Task: estimate the DFT-r2SCAN result for Ba<sub>2</sub>Pd<sub>4</sub>Ge<sub>3</sub>Sb (space group P-4m2, #115).
Answer: unscreened plasma energy of the conduction electrons 3.89 eV, minimum Drude plasma frequency over polarization directions 2.33 eV, lowest plasmon energy 12.13 eV, localized surface plasmon resonance quality factor −ε<sub>1</sub>/ε<sub>2</sub> at 633 nm 0.62, total solar absorptance of an opaque surface 40 % and daylight transmittance of a 10 nm film 41 %

Task: estimate the DFT-r2SCAN result for Li<sub>2</sub>Mn<sub>2</sub>As<sub>2</sub>H (space group I4/mmm, #139).
Answer: unscreened plasma energy of the conduction electrons 3.40 eV, minimum Drude plasma frequency over polarization directions 2.32 eV, lowest plasmon energy 16.86 eV, total solar absorptance of an opaque surface 61 %, daylight transmittance of a 10 nm film 53 % and bandwidth of hyperbolic dispersion 0.00 eV

Q: What does DFT-r2SCAN give for VMnB (space group P-62m, #189)?
A: The unscreened plasma energy of the conduction electrons is 2.32 eV, the minimum Drude plasma frequency over polarization directions is 2.05 eV, the total solar absorptance of an opaque surface is 39 %, the daylight transmittance of a 10 nm film is 11 %, the bandwidth of hyperbolic dispersion is 0.00 eV and the average interband contribution to Im(ε) in the 800–2500 nm range is 29.

Task: estimate the DFT-r2SCAN result for SrAg<sub>2</sub>Au<sub>10</sub> (space group Fmmm, #69).
Answer: unscreened plasma energy of the conduction electrons 5.07 eV, minimum Drude plasma frequency over polarization directions 4.67 eV, localized surface plasmon resonance quality factor −ε<sub>1</sub>/ε<sub>2</sub> at 633 nm 1.3, total solar absorptance of an opaque surface 29 %, daylight transmittance of a 10 nm film 43 % and bandwidth of hyperbolic dispersion 0.00 eV

Task: estimate the DFT-r2SCAN result for B2 ZrRu.
Answer: unscreened plasma energy of the conduction electrons 4.79 eV, lowest plasmon energy 11.54 eV, total solar absorptance of an opaque surface 45 %, daylight transmittance of a 10 nm film 22 % and average interband contribution to Im(ε) in the 800–2500 nm range 29

Task: estimate the DFT-r2SCAN result for La<sub>5</sub>RuAg<sub>2</sub> (space group Pbam, #55).
Answer: unscreened plasma energy of the conduction electrons 2.28 eV, minimum Drude plasma frequency over polarization directions 1.97 eV, lowest plasmon energy 11.03 eV, localized surface plasmon resonance quality factor −ε<sub>1</sub>/ε<sub>2</sub> at 633 nm 0.25, total solar absorptance of an opaque surface 40 % and daylight transmittance of a 10 nm film 28 %

Task: estimate the DFT-r2SCAN result for Y<sub>2</sub>ZnS (space group Cmcm, #63).
Answer: unscreened plasma energy of the conduction electrons 3.29 eV, minimum Drude plasma frequency over polarization directions 2.43 eV, localized surface plasmon resonance quality factor −ε<sub>1</sub>/ε<sub>2</sub> at 633 nm 0.86, total solar absorptance of an opaque surface 42 %, daylight transmittance of a 10 nm film 53 % and average interband contribution to Im(ε) in the 800–2500 nm range 33

Task: estimate the DFT-r2SCAN result for ZrPdZn (space group Cmcm, #63).
Answer: unscreened plasma energy of the conduction electrons 4.05 eV, minimum Drude plasma frequency over polarization directions 3.85 eV, lowest plasmon energy 13.96 eV, localized surface plasmon resonance quality factor −ε<sub>1</sub>/ε<sub>2</sub> at 633 nm 0.18, total solar absorptance of an opaque surface 43 % and daylight transmittance of a 10 nm film 30 %

Task: estimate the DFT-r2SCAN result for ScMgRh<sub>2</sub>Ga<sub>2</sub> (space group P-3m1, #164).
Answer: unscreened plasma energy of the conduction electrons 4.18 eV, minimum Drude plasma frequency over polarization directions 3.31 eV, lowest plasmon energy 17.17 eV, localized surface plasmon resonance quality factor −ε<sub>1</sub>/ε<sub>2</sub> at 633 nm 0.19, total solar absorptance of an opaque surface 42 % and daylight transmittance of a 10 nm film 26 %

Task: estimate the DFT-r2SCAN result for BaMg<sub>9</sub>Zn<sub>3</sub> (space group C2/m, #12).
Answer: unscreened plasma energy of the conduction electrons 4.27 eV, minimum Drude plasma frequency over polarization directions 3.60 eV, lowest plasmon energy 10.57 eV, localized surface plasmon resonance quality factor −ε<sub>1</sub>/ε<sub>2</sub> at 633 nm 1.3, total solar absorptance of an opaque surface 21 % and daylight transmittance of a 10 nm film 21 %

Task: estimate the DFT-r2SCAN result for Mg<sub>5</sub>Ag<sub>2</sub>Ga<sub>5</sub> (space group C2/m, #12).
Answer: unscreened plasma energy of the conduction electrons 6.28 eV, minimum Drude plasma frequency over polarization directions 5.69 eV, lowest plasmon energy 12.33 eV, localized surface plasmon resonance quality factor −ε<sub>1</sub>/ε<sub>2</sub> at 633 nm 0.54, total solar absorptance of an opaque surface 24 % and daylight transmittance of a 10 nm film 15 %

Q: What does DFT-r2SCAN give for Ir3Si (space group I4/mcm)?
A: The unscreened plasma energy of the conduction electrons is 2.60 eV, the minimum Drude plasma frequency over polarization directions is 2.50 eV, the total solar absorptance of an opaque surface is 43 %, the daylight transmittance of a 10 nm film is 13 %, the bandwidth of hyperbolic dispersion is 0.00 eV and the average interband contribution to Im(ε) in the 800–2500 nm range is 38.

Task: estimate the DFT-r2SCAN result for MnCoP (space group Pnma, #62).
Answer: unscreened plasma energy of the conduction electrons 2.14 eV, minimum Drude plasma frequency over polarization directions 2.06 eV, lowest plasmon energy 22.67 eV, total solar absorptance of an opaque surface 46 %, daylight transmittance of a 10 nm film 21 % and bandwidth of hyperbolic dispersion 0.00 eV

Task: estimate the DFT-r2SCAN result for LaScS<sub>2</sub> (space group R-3m, #166).
Answer: unscreened plasma energy of the conduction electrons 5.23 eV, minimum Drude plasma frequency over polarization directions 5.07 eV, lowest plasmon energy 11.87 eV, localized surface plasmon resonance quality factor −ε<sub>1</sub>/ε<sub>2</sub> at 633 nm 1.8, total solar absorptance of an opaque surface 34 % and daylight transmittance of a 10 nm film 77 %

Task: estimate the DFT-r2SCAN result for HoRhIn (space group P-62m).
Answer: unscreened plasma energy of the conduction electrons 3.44 eV, minimum Drude plasma frequency over polarization directions 2.95 eV, lowest plasmon energy 13.27 eV, localized surface plasmon resonance quality factor −ε<sub>1</sub>/ε<sub>2</sub> at 633 nm 0.01, total solar absorptance of an opaque surface 40 % and daylight transmittance of a 10 nm film 29 %

Q: What does DFT-r2SCAN give for Ni<sub>3</sub>Cu (space group P4/mmm, #123)?
A: The unscreened plasma energy of the conduction electrons is 4.99 eV, the minimum Drude plasma frequency over polarization directions is 4.10 eV, the localized surface plasmon resonance quality factor −ε<sub>1</sub>/ε<sub>2</sub> at 633 nm is 0.73, the total solar absorptance of an opaque surface is 28 %, the daylight transmittance of a 10 nm film is 22 % and the bandwidth of hyperbolic dispersion is 0.00 eV.

Q: What does DFT-r2SCAN give for Cu2Zn3Al (space group Fddd)?
A: The unscreened plasma energy of the conduction electrons is 7.95 eV, the minimum Drude plasma frequency over polarization directions is 7.39 eV, the lowest plasmon energy is 14.16 eV, the localized surface plasmon resonance quality factor −ε<sub>1</sub>/ε<sub>2</sub> at 633 nm is 0.85, the total solar absorptance of an opaque surface is 23 % and the daylight transmittance of a 10 nm film is 16 %.

Q: What does DFT-r2SCAN give for Hf<sub>6</sub>N (space group P-31c, #163)?
A: The unscreened plasma energy of the conduction electrons is 2.40 eV, the minimum Drude plasma frequency over polarization directions is 2.08 eV, the lowest plasmon energy is 16.98 eV, the total solar absorptance of an opaque surface is 45 %, the daylight transmittance of a 10 nm film is 22 % and the bandwidth of hyperbolic dispersion is 0.00 eV.

Q: What does DFT-r2SCAN give for Pd<sub>2</sub>MnAl (space group P4/mmm, #123)?
A: The unscreened plasma energy of the conduction electrons is 4.00 eV, the minimum Drude plasma frequency over polarization directions is 2.95 eV, the lowest plasmon energy is 14.69 eV, the localized surface plasmon resonance quality factor −ε<sub>1</sub>/ε<sub>2</sub> at 633 nm is 0.15, the total solar absorptance of an opaque surface is 40 % and the daylight transmittance of a 10 nm film is 23 %.

Task: estimate the r²SCAN+rVV10 result for Th2RuSe (space group R-3m).
Answer: unscreened plasma energy of the conduction electrons 2.67 eV, minimum Drude plasma frequency over polarization directions 1.22 eV, lowest plasmon energy 12.28 eV, total solar absorptance of an opaque surface 53 %, daylight transmittance of a 10 nm film 29 % and bandwidth of hyperbolic dispersion 0.00 eV

Task: estimate the DFT-r2SCAN result for Ag<sub>4</sub>Al (space group I4/m, #87).
Answer: unscreened plasma energy of the conduction electrons 8.46 eV, minimum Drude plasma frequency over polarization directions 8.39 eV, localized surface plasmon resonance quality factor −ε<sub>1</sub>/ε<sub>2</sub> at 633 nm 4.1, total solar absorptance of an opaque surface 16 %, daylight transmittance of a 10 nm film 49 % and bandwidth of hyperbolic dispersion 0.00 eV

Task: estimate the DFT-r2SCAN result for Hf<sub>2</sub>PdZn<sub>3</sub> (space group Fmmm, #69).
Answer: unscreened plasma energy of the conduction electrons 4.56 eV, minimum Drude plasma frequency over polarization directions 3.26 eV, lowest plasmon energy 15.07 eV, localized surface plasmon resonance quality factor −ε<sub>1</sub>/ε<sub>2</sub> at 633 nm 0.20, total solar absorptance of an opaque surface 41 % and daylight transmittance of a 10 nm film 26 %

Q: What does r²SCAN+U give for NaAc<sub>4</sub>Co<sub>3</sub>O<sub>12</sub> (space group Im-3, #204)?
A: The unscreened plasma energy of the conduction electrons is 1.91 eV, the total solar absorptance of an opaque surface is 78 %, the daylight transmittance of a 10 nm film is 74 % and the average interband contribution to Im(ε) in the 800–2500 nm range is 6.3.

Q: What does DFT-r2SCAN give for Au<sub>4</sub>In<sub>3</sub> (space group I4/mmm, #139)?
A: The unscreened plasma energy of the conduction electrons is 6.06 eV, the minimum Drude plasma frequency over polarization directions is 5.06 eV, the lowest plasmon energy is 9.78 eV, the localized surface plasmon resonance quality factor −ε<sub>1</sub>/ε<sub>2</sub> at 633 nm is 0.86, the total solar absorptance of an opaque surface is 23 % and the daylight transmittance of a 10 nm film is 18 %.